Computed values

MACE-MPA-0 (machine-learned potential) run on orthorhombic Y2Rh2Zn(010) surface [Immm, no. 71], thickness t = 11.6 Å finished: surface energy γ = 1.34 J m-2
EAM (force field) run on CoNi4Cu3 [P3m1], (11-20) surface, 6.2 Å film finished: surface energy γ = 1.91 J m-2
r2SCAN meta-GGA run on monoclinic Sr2In2O5(100) surface [C2/m, no. 12], thickness t = 19.2 Å finished: surface energy γ = 0.68 J m-2
GGA-PBEsol run on trigonal RuAgCu2(11-20) surface [P3m1, no. 156], thickness t = 6.6 Å finished: surface energy γ = 1.71 J m-2
GGA-PBEsol run on perovskite ScCrO3(001) surface, thickness t = 5.0 Å (remark: not the ground state) finished: surface energy γ = 1.69 J m-2
GGA-PBEsol run on tetragonal TiMoC(110) surface [I41md, no. 109], thickness t = 4.5 Å finished: surface energy γ = 3.01 J m-2
WC run on monoclinic CsSnSb(110) surface [C2/m, no. 12], thickness t = 8.4 Å (remark: doubtful: it includes the strain energy of another functional's geometry) finished: surface energy γ = 0.29 J m-2
HSE06 hybrid DFT run on monoclinic LuHOSe(010) surface [P21/m, no. 11], thickness t = 5.8 Å finished: surface energy γ = 0.69 J m-2
HSE06 hybrid DFT run on CsAlSe2 [C2/c], (001) surface, 5.5 Å film finished: surface energy γ = 0.38 J m-2
PET-MAD-S 1.6 (machine-learned potential) run on trigonal ordered Hf0.5Ti0.5N(10-10) surface [P-3m1, no. 164], thickness t = 8.9 Å finished: surface energy γ = 2.73 J m-2
GGA-PBEsol run on rhombohedral VTa2NbC4(11-20) surface [R-3m, no. 166], thickness t = 6.2 Å finished: surface energy γ = 3.51 J m-2
r2SCAN meta-GGA run on tetragonal Ti2W2CN(100) surface [I-4m2, no. 119], thickness t = 6.3 Å finished: surface energy γ = 2.24 J m-2
DFT-LDA run on B1 PbS(110) surface, thickness t = 8.3 Å (remark: doubtful: it includes the strain energy of another functional's geometry) finished: surface energy γ = 0.44 J m-2
MACE-MPA-0 (machine-learned potential) run on cubic ScHfRuCo(110) surface [F-43m, no. 216], thickness t = 6.7 Å finished: surface energy γ = 1.86 J m-2
rSCAN run on orthorhombic Sr3SSe2(010) surface [Immm, no. 71], thickness t = 6.1 Å (remark: doubtful: it includes the strain energy of another functional's geometry) finished: surface energy γ = 0.40 J m-2
optPBE-vdW run on orthorhombic KAuSe(010) surface [Cmcm, no. 63], thickness t = 16.3 Å (remark: doubtful: it includes the strain energy of another functional's geometry) finished: surface energy γ = 0.30 J m-2